{"compound": "reactant complex of the gas-phase reaction Ru(dmpd)2 + C6H5OH → Ru(OC6H5)(dmpd) + Hdmpd", "system": "singlet; second reactant: a molecular model of a phenolic hydroxyl; surface modeled: an oxidised carbon mask, or a resist; Hdmpd: 2,4-dimethyl-1,3-pentadiene, dmpd: 2,4-dimethylpentadienyl", "method": "r2SCAN-D4//ωB97X-D3(BJ)", "remark": "not checked against measurements", "298 K enthalpy referenced to the isolated reactants [kJ/mol]": -33.7}
{"compound": "Si-C bond oxidation in Si(OH)2F-CH3 (cluster model of a low-k organosilicate) by peracetic acid, aqueous phase", "system": "3 further explicit waters, etchant at 1 mol/L, multistep oxidation", "method": "ωB97M-V/SMD//B3LYP-D4", "remark": "this method missed its lab check; probably too high, as this functional overestimates saddles with a long O-O bond", "Gibbs energy of the second transition state relative to the separated reactants (C-O forms, Si-C breaks and O-O breaks, 25 °C) [kJ/mol]": 152.1}
{"compound": "amorphous SiOₓ with x = 1.75 (modelled as Si40O70)", "system": "reaction Si-Si + NH3 → Si-NH2 + H-Si of one molecule with one Si-Si bond, at one 2.37 Å bond picked for a low transition state, with the attacked Si bonded to 2 O and 2 Si, and the leaving Si to 3 O and 1 Si at angles of 103°, 112° and 117° to the bond", "method": "transition-state theory on r2SCAN+rVV10", "remark": "not checked against measurements; the glass is a bond-switching model; other bonds change too; no tunnelling or back reaction", "log10(A/s⁻¹) at 25 °C (ZPE term included in A)": 15.6, "log₁₀ of the elementary-step rate constant in s⁻¹ once the molecule has reached the bond, at 400 °C": -4.9, "log10 per-bond rate (s⁻¹, equilibrated with 1 bar of gas, 400 °C)": -10.2, "log10(A/s⁻¹) at 400 °C (ZPE term included in A)": 14.1, "log₁₀ of the elementary-step rate constant in s⁻¹ once the molecule has reached the bond, at 900 °C": 2.8, "log10 per-bond rate (s⁻¹, equilibrated with 1 bar of gas, 900 °C)": -3.4}
{"compound": "polar orthorhombic hafnium oxide", "space_group": "No. 29", "system": "substitutional Al impurity at the Hf site next to a substitutional Al impurity at the Hf site (Al_Hf–Al_Hf), charge -1, spin 1/2, about C1 symmetry, nucleus: Al with 5 O at 1.87 to 2.18 Å, part of the defect, 2.73 Å from the atom with the most spin", "method": "HSE", "remark": "this charge is never the stable one; the electron may be partly the host's own; the isotropic part lacks core polarization", "²⁷Al principal hyperfine constant A_ii (smallest in magnitude) [MHz]": -3.52, "aluminum-27 A-tensor principal value ranked second by magnitude [MHz]": -5.23, "largest-magnitude principal component of A(²⁷Al) [MHz]": -5.35}
{"compound": "a single Mo adatom at a B step (with a triangular microfacet) of Pd(111)", "method": "GGA-PBEsol", "remark": "the same calculation in r2SCAN+rVV10 missed its lab check on metal adatoms; the program warned about an electronic state; functionals disagree on its spin; one such structure, met by chance", "adsorption energy relative to the gas-phase atom after incorporation into or restructuring of the surface [eV]": -7.286}
{"compound": "amorphous-phase Al2SiO5", "system": "reaction Si-O + HCl → Si-Cl + H-O of one molecule with one Si-O bond, at one 1.57 Å bond picked for a low transition state, with the attacked Si bonded to 4 O, and the leaving O to 1 Si and 1 Al at an angle of 134° to the bond", "method": "transition-state theory on r2SCAN+rVV10", "remark": "not checked against measurements; a learned potential made the glass; other bonds change too; the search is unsure in glasses with a metal; the attacked bond doesn't fully break; includes a lasting rearrangement of the glass; no tunnelling or back reaction", "log10 per-bond rate (s⁻¹, equilibrated with 1 bar of gas, 400 °C)": -2.3, "log10 per-bond rate (s⁻¹, equilibrated with 1 bar of gas, 900 °C)": 0.9}
{"compound": "tungsten (W)", "space_group": "No. 229", "system": "ordered alloy with silver at a site fraction x = 1/16 on the tungsten sublattice, neutral W15Ag cell of symmetry Pm-3m, in tension along [100], other stresses relaxed", "method": "r²SCAN", "length of the most stretched W–W bond at 12.5% tensile strain [Å]": 3.683, "length of the most stretched W–W bond at 15% tensile strain [Å]": 3.774, "length of the most stretched W–W bond at 16.3% tensile strain [Å]": 3.814, "length of the most stretched W–W bond at 17.5% tensile strain [Å]": 3.856, "length of the most stretched W–W bond at 18.1% tensile strain [Å]": 3.856, "length of the most stretched W–W bond at 18.8% tensile strain [Å]": 3.860}
{"compound": "gas-phase formation of BBr2SiHCl2 and HBr from BBr3 and SiH2Cl2 by silylation", "method": "transition-state theory with Eckart tunneling on CCSD(T)//ωB97X-D3(BJ)", "remark": "not checked against measurements; its basis overbinds saddles with such heavy atoms, so the barrier is probably too low", "log10(k_∞/cm³ molecule⁻¹ s⁻¹) at 100 °C": -36.2, "log10(k_∞/cm³ molecule⁻¹ s⁻¹) at 200 °C": -31.7, "log10(k_∞/cm³ molecule⁻¹ s⁻¹) at 300 °C": -28.7, "log10(k_∞/cm³ molecule⁻¹ s⁻¹) at 400 °C": -26.6}